orthorhombic K2Te2Zn (Ibam)
functional: r2SCAN+rVV10
total magnetic moment per atom: 0.0 μ_B/atom

hexagonal Al2N3NaZn (P63/mmc)
functional: r²SCAN
volume per atom: 11 Å^3/atom

orthorhombic MnSe2Zn (Pmn21)
functional: r2SCAN+rVV10
volume per atom: 24 Å^3/atom

cubic AsCoFe (F-43m)
functional: r²SCAN
theoretical density: 7.61 g cm⁻³
formation energy with respect to competing phases: 87 meV atom⁻¹
cohesive energy: 4.23 eV/atom
electronic DOS g(EF): 0.24 per eV per atom

W5Si3-type pentavanadium trisilicide, (1 1 0) surface plane
functional: r²SCAN
E_surf: 2.8 J m⁻²

rhombohedral AgCaSe2 (R-3m)
functional: r²SCAN
theoretical density: 4.93 g cm⁻³
formation energy with respect to competing phases: 94 meV atom⁻¹
cohesive energy: 3.63 eV/atom

tetragonal AlIrMn2 (I-4m2)
functional: r²SCAN
total magnetic moment per atom: 0.0 μ_B/atom

monoclinic As5LaW2 (P21/c)
functional: r2SCAN+rVV10
E_f: -0.5 eV/atom

orthorhombic CuP2PdV (Pnma)
functional: r2SCAN+rVV10
E_f: -0.4 eV/atom

orthorhombic GeHgNa2 (Cmcm), (0 0 1) surface plane
functional: r2SCAN+rVV10
E_surf: 0.7 J m⁻²

PtIr2O6 (Pmn21)
functional: r²SCAN
remark: the magnetic order is undecided
total magnetic moment per atom: 0.0 μ_B/atom

monoclinic Bi6NaZn (P21/m)
functional: r²SCAN
total magnetic moment per atom: 0.0 μ_B/atom

TiMn3Si8B48 (P1)
functional: r²SCAN
theoretical density: 2.84 g cm⁻³
formation energy with respect to competing phases: 49 meV atom⁻¹
cohesive energy: 5.90 eV/atom

hexagonal Ba4Ir2O12Ti (P63mc)
functional: r²SCAN
incompressibility: 84 GPa

monoclinic CuNi2O3 (C2/m)
functional: r2SCAN+U
site magnetic moment (max.): 1.64 μ_B
μ0M: 0.00 T

trigonal Cu5FeO13Rh6 (P3m1)
functional: r2SCAN+U
volume per atom: 12 Å^3/atom

orthorhombic Fe3GaO6 (Pna21)
functional: HSE
volume per atom: 11 Å^3/atom

Y3VPd12 (Im-3m), double counting: fixed, bands: r2scan, kelvin: 600
functional: r2SCAN+DMFT at 600 K with a fixed double counting, paramagnetic
Eg (DMFT, paramagnetic): 0.0 eV
maximum persistent local moment μ_loc (one Cartesian component, paramagnetic DMFT): 0.75 μ_B
largest instantaneous local magnetic moment along one axis from DMFT: 2.15 μ_B

rhombohedral Fe15Mo2Tb2 (R-3m)
functional: r²SCAN
volume per atom: 14 Å^3/atom

orthorhombic O6TiVZr (Pca21)
functional: r²SCAN
remark: the magnetic order is undecided
site magnetic moment (max.): 0.80 μ_B
μ0M: 0.13 T
energy gain of the FM state over the most stable alternative spin configuration: 0.0 meV per magnetic atom

Hf2GeN4 (Cmmm)
functional: r²SCAN
volume per atom: 12 Å^3/atom

orthorhombic Cu2MoO5 (Cmce)
functional: r2SCAN+U
shear modulus: 25 GPa
Young modulus: 63 GPa

trigonal Ga2GeTe4 (P-3m1)
functional: r2SCAN+rVV10
total magnetic moment per atom: 0.0 μ_B/atom

rhombohedral GdIn2O4 (R-3m)
functional: r²SCAN
calculated band gap: 0.0 eV